Calculated properties

amorphous MoO3 with 4.1 OH/nm² (model of the native oxide on Mo), Mo(CO)6 adsorbed, 1.46 nm² cell
functional: transition-state theory on HSE06-D3(BJ)//r2SCAN+rVV10
remark: not checked against measurements; one patch of a glass that a learned potential made
Arrhenius activation energy Ea,des for desorption of the intact molecule, T = 250 °C: 0.56 eV
log10 of the first-order rate constant for molecular desorption in s⁻¹ at 150 °C: 10.2
log10 of the first-order rate constant for molecular desorption in s⁻¹ at 250 °C: 11.5
log10 of the first-order rate constant for molecular desorption in s⁻¹ at 350 °C: 12.4
log10 of the first-order rate constant for molecular desorption in s⁻¹ at 450 °C: 13.0